DFT results

- KLiBeH4 (P63): DFT-r2SCAN cell volume per atom 12 Å³/atom
- AlBaH6Na (Pnma, no. 62): DFT-HSE06 theoretical direct band gap 3.64 eV